Computed values

Crystal  Method  Remark  Result  observed
cubic Laves phase ScNi2(110)/cubic CdF2(110)  r2SCAN+rVV10 with HSE06 band edges  this method failed a lab check: a barrier's change between two metals on one substrate  n-type SBH 0.120 eV; p-type SBH 5.10 eV  -
hexagonal PtSn(10-10)/4H SiC(11-20)  r2SCAN+rVV10 with HSE06 band edges  this method failed a lab check: a barrier's change between two metals on one substrate  n-type SBH 1.71 eV; p-type SBH 1.43 eV  -
fcc Cu(110)/tetragonal ZrO2(101), fit 2  r2SCAN+rVV10 with HSE06 band edges  this method failed a lab check: a barrier's change between two metals on one substrate  n-type SBH 1.38 eV; p-type SBH 4.31 eV  Cu on ZrO2: Schottky barrier for electrons = 3.25 eV (ALD film on (100) Si, internal photoemission)
Pm-3m ScPt(110) on P42/mnm GeO2(100)  r2SCAN+rVV10 with HSE06 band edges  this method failed a lab check: a barrier's change between two metals on one substrate  n-type SBH 0.151 eV; p-type SBH 3.60 eV  -
hexagonal LaCu2(10-11)/rock-salt MgO(100), fit 2  r2SCAN+rVV10 with HSE06 band edges  this method failed a lab check: a barrier's change between two metals on one substrate  n-type SBH 2.53 eV; p-type SBH 4.17 eV  -
orthorhombic Nb2C(100)/trigonal Li2ZrF6(10-10)  r2SCAN+rVV10 with HSE06 band edges  this method failed a lab check: a barrier's change between two metals on one substrate  n-type SBH 1.44 eV; p-type SBH 7.55 eV  -
Ca contact to ZnSe(001)  r2SCAN with HSE06 band edges  this method failed a lab check: a barrier's change between two contacts on one III–V crystal; this method failed a lab check: a barrier's change between two nitrides or other such compounds on Si or Ge  n-type SBH -0.234 eV; p-type SBH 2.53 eV  -
cubic FeCo(110)/rhombohedral Ba3As2O8(01-12)  r2SCAN+rVV10 with HSE06 band edges  this method failed a lab check: a barrier's change between two metals on one substrate  n-type SBH 2.09 eV; p-type SBH 4.18 eV  -
Ir(001) on a SrSnO3(001) substrate  r2SCAN+rVV10 with HSE06 band edges  -  n-type SBH 0.738 eV  -
face-centered cubic Ag(110)/perovskite YScO3(001)  r2SCAN+rVV10 with HSE06 band edges  this method failed a lab check: a barrier's change between two metals on one substrate  n-type SBH 3.74 eV; p-type SBH 2.56 eV  -
tetragonal Cr5B3(101)/tetragonal ZnP2(001)  r2SCAN+rVV10 with HSE06 band edges  this method failed a lab check: a barrier's change between two metals on one substrate  n-type SBH 0.943 eV; p-type SBH 1.18 eV  -
monoclinic Ni3Sn4(100)/monoclinic Cu2SiSe3(010)  r2SCAN+rVV10 with HSE06 band edges  this method failed a lab check: a barrier's change between two metals on one substrate  n-type SBH 0.608 eV; p-type SBH 0.806 eV  -
α-W(100)/rhombohedral LaCuO2(01-12)  r2SCAN+rVV10 with HSE06 band edges  this method failed a lab check: a barrier's change between two metals on one substrate  n-type SBH 1.50 eV; p-type SBH 2.32 eV  -
cubic FeCo(110)/orthorhombic CaZrO3(001)  r2SCAN+rVV10 with HSE06 band edges  this method failed a lab check: a barrier's change between two metals on one substrate  n-type SBH 1.37 eV; p-type SBH 4.26 eV  -
C2/c Pd5B2(100) on P63/mmc WSe2(0001)  r2SCAN+rVV10 with HSE06 band edges  this method failed a lab check: a barrier's change between two metals on one substrate  n-type SBH 0.599 eV; p-type SBH 0.816 eV  -
Mg(0001)–1L-WSi2N4 interface  r2SCAN+rVV10 with HSE06 band edges  this method failed a lab check: a barrier's change between two contacts, against spectra  n-type SBH 0.737 eV; p-type SBH 1.96 eV  -
tetragonal Hf5Te4(110)/monoclinic B4C(010)  r2SCAN+rVV10 with HSE06 band edges  this method failed a lab check: a barrier's change between two metals on one substrate  n-type SBH 1.91 eV; p-type SBH 1.88 eV  -
Pd contact to AlSb(001)  r2SCAN with HSE06 band edges  this method failed a lab check: a barrier's change between two contacts on one III–V crystal; this method failed a lab check: a barrier's change between two nitrides or other such compounds on Si or Ge  n-type SBH 0.774 eV; p-type SBH 0.797 eV  -
SrGe contact to Si(111)  r2SCAN with HSE06 band edges  -  n-type SBH 0.687 eV; p-type SBH 0.432 eV  -
P21/c Co2Al9(101) on P21/m V2O5(001)  r2SCAN+rVV10 with HSE06 band edges  this method failed a lab check: a barrier's change between two metals on one substrate  n-type SBH 0.278 eV; p-type SBH 2.56 eV  -
monoclinic Ta2Se3(10-1)/1:2 ordered perovskite Ba3MgNb2O9(11-20)  r2SCAN+rVV10 with HSE06 band edges  this method failed a lab check: a barrier's change between two metals on one substrate  n-type SBH 0.468 eV; p-type SBH 3.79 eV  -
fcc Pt(110)/cubic SiGe(110)  r2SCAN+rVV10 with HSE06 band edges  this method failed a lab check: a barrier's change between two metals on one substrate  n-type SBH 1.01 eV; p-type SBH -0.00641 eV  -
rhombohedral Ti8C5(0001)/hexagonal GaN(0001)A, fit 2  r2SCAN+rVV10 with HSE06 band edges  this method failed a lab check: a barrier's change between two metals on one substrate  n-type SBH 1.55 eV; p-type SBH 1.65 eV  -
V(110) on a polar orthorhombic hafnia-structured HfO2(210) substrate  r2SCAN+rVV10 with HSE06 band edges  -  n-type SBH 1.67 eV  -
V(110) on an AlF3(01−12) substrate  r2SCAN+rVV10 with HSE06 band edges  -  n-type SBH 3.22 eV  -
cubic LuMg(100)/rock-salt MgO(100)  r2SCAN+rVV10 with HSE06 band edges  this method failed a lab check: a barrier's change between two metals on one substrate  n-type SBH 1.49 eV; p-type SBH 5.20 eV  -
cubic LaNi2(110)/cubic ZnS(110)  r2SCAN+rVV10 with HSE06 band edges  this method failed a lab check: a barrier's change between two metals on one substrate  n-type SBH 1.29 eV; p-type SBH 2.12 eV  -
fcc Au(110)/hexagonal InN(11-20)  r2SCAN+rVV10 with HSE06 band edges  this method failed a lab check: a barrier's change between two metals on one substrate  n-type SBH -0.510 eV; p-type SBH 1.19 eV  -
fcc Au(111)/cubic BeS(110)  r2SCAN+rVV10 with HSE06 band edges  this method failed a lab check: a barrier's change between two metals on one substrate  n-type SBH 1.69 eV; p-type SBH 2.39 eV  -
P63/mmc Cr2AlC(0001) on Fm-3m Xe(111)  r2SCAN+rVV10 with HSE06 band edges  this method failed a lab check: a barrier's change between two metals on one substrate  n-type SBH 3.25 eV; p-type SBH 3.72 eV  -
hexagonal Ti(10-10)/orthorhombic Rb2ZnCl4(011)  r2SCAN+rVV10 with HSE06 band edges  this method failed a lab check: a barrier's change between two metals on one substrate  n-type SBH 0.693 eV; p-type SBH 5.27 eV  -
Ca on AlP(110)  r2SCAN with HSE06 band edges  this method failed a lab check: a barrier's change between two contacts on one III–V crystal; this method failed a lab check: a barrier's change between two nitrides or other such compounds on Si or Ge  n-type SBH 0.468 eV; p-type SBH 1.79 eV  -